Formula  Space group  Method  E<sub>form</sub> [eV per atom]
Fe<sub>2</sub>Pt<sub>5</sub>Al  Pbam  DFT-r2SCAN  -0.53